Task: estimate the r²SCAN+rVV10 result for trigonal Hf1 S5 Zn3 (P3m1).
Answer: density 4.82 g/cc, energy above the lowest-energy combination of other phases 89 meV/atom and energy of cohesion 4.18 eV atom⁻¹

Task: estimate the r²SCAN+rVV10 result for monoclinic Cr1 Mn2 S6 Sb1 (Cc).
Answer: ΔHf -0.77 eV atom⁻¹

Task: estimate the r²SCAN+U result for rhombohedral Co1 Ga1 O3 (R-3) (non-spin-polarized).
Answer: density 6.45 g/cc

Q: What does r²SCAN+U give for monoclinic Cu2 O3 Pb1 (C2/c)?
A: The G-modulus is 30 GPa and the modulus of elasticity is 80 GPa.

Q: What does DFT (r2SCAN) give for Tl2MoO6 (P63/mcm)?
A: The calculated smallest direct band-gap energy Eg,dir is 0.73 eV.

Task: estimate the hybrid DFT (HSE06) result for triclinic Al4 Bi7 Co1 O18 (P1).
Answer: calculated smallest direct band-gap energy Eg,dir 2.80 eV

Task: estimate the r²SCAN+U result for ZnCoO2 (I-42d).
Answer: bulk modulus B 145 GPa

Q: What does DFT (r2SCAN) give for rhombohedral N4 Zr3 (R-3m)?
A: The magnetization M is 0.00 μB/atom.

Q: What does DFT (r2SCAN) give for CuBe4N3 (R-3m)?
A: The G-modulus is 131 GPa and the modulus of elasticity is 322 GPa.

Q: What does DFT (r2SCAN) give for tetragonal Ba1 O5 Zn4 (I4/mcm)?
A: The ΔHf is -1.72 eV atom⁻¹.

Q: What does r²SCAN+rVV10 give for rhombohedral Bi4 S5 Te1 (R3m)?
A: The volume per atom is 27.5 A^3/atom.

Task: estimate the DFT (r2SCAN) result for monoclinic Au8 Pd3 (C2/m).
Answer: density 17.08 g/cc, energy above the lowest-energy combination of other phases -3 meV/atom, energy of cohesion 3.71 eV atom⁻¹ and DOS at the Fermi level 0.26 per eV per atom

Q: What does r²SCAN+U+rVV10 give for MgCrC2O6 (C2/m) (remark: the magnetic order is undecided)?
A: The maximum local moment m_max is 2.46 μB, the saturation magnetic polarisation Js is 0.00 T and the min(E_non-FM) − EFM is 0.0 meV per magnetic atom.

Q: What does r²SCAN+rVV10 give for rhombohedral Br1 Gd1 I1 (R3m)?
A: The ΔHf is -1.74 eV atom⁻¹.

Q: What does DFT (r2SCAN) give for the (11-22) surface plane of trigonal Fe8 Nb3 Zr1 (P3m1)?
A: The surface energy per unit area is 2.58 J m⁻².

Q: What does r²SCAN+U give for rhombohedral Mn3 Mo1 O6 (R3)?
A: The density is 5.21 g/cc and the energy above the lowest-energy combination of other phases is 48 meV/atom.

Task: estimate the r²SCAN+rVV10 result for trigonal S2 Se1 Zn3 (P3_1).
Answer: magnetization M 0.00 μB/atom

Task: estimate the DFT (r2SCAN) result for Ti8C5 (R-3m).
Answer: volume per atom 12.4 A^3/atom

Q: What does DFT (r2SCAN) give for triclinic Al1 Ba2 Mn1 N3 (P1)?
A: The magnetization M is 0.07 μB/atom.

Task: estimate the DFT (r2SCAN) result for tetragonal Fe4 Ta1 (I4/mmm).
Answer: magnetic polarization (J = μ_0M) from r2SCAN 0.00 T

Q: What does r²SCAN+rVV10 give for monoclinic Al1 Mo1 S5 Zr1 (C2/m)?
A: The ΔHf is -1.33 eV atom⁻¹.

Task: estimate the r²SCAN+rVV10 result for tetragonal Ga1 Ru1 Sb3 Y1 (P4mm).
Answer: volume per atom 22.9 A^3/atom

Task: estimate the r²SCAN+U result for monoclinic La3 Mg4 O21 Sb5 (C2).
Answer: calculated smallest direct band-gap energy Eg,dir 2.34 eV

Task: estimate the DFT (r2SCAN) result for rhombohedral Ni1 Pt5 Sr3 (R-3m).
Answer: ΔHf -0.78 eV atom⁻¹

Task: estimate the DFT (r2SCAN) result for tetragonal Cu1 S4 Sc1 Si1 (I-4).
Answer: magnetization M 0.00 μB/atom

Task: estimate the DFT (r2SCAN) result for triclinic Cu2 O5 Ru1 (P1).
Answer: volume per atom 10.2 A^3/atom

Q: What does r²SCAN+rVV10 give for monoclinic La1 P2 V1 (C2/c)?
A: The magnetization M is 0.00 μB/atom.

Q: What does DFT (r2SCAN) give for YMo4N5 (Pca21)?
A: The density is 7.43 g/cc, the energy above the lowest-energy combination of other phases is 20 meV/atom, the energy of cohesion is 5.89 eV atom⁻¹ and the DOS at the Fermi level is 0.22 per eV per atom.

Q: What does r²SCAN+U give for orthorhombic F1 O1 V1 (Pnma)?
A: The volume per atom is 9.9 A^3/atom.

Q: What does r²SCAN+U give for orthorhombic Cu2 Ni1 O5 Zn1 (Cmmm)?
A: The magnetization M is 0.00 μB/atom.

Task: estimate the DFT (r2SCAN) result for Hf3O4H4 (I4/mmm).
Answer: ΔHf -2.05 eV atom⁻¹

Task: estimate the DFT (r2SCAN) result for orthorhombic Ca1 Fe1 N2 (Fdd2).
Answer: magnetization M 0.00 μB/atom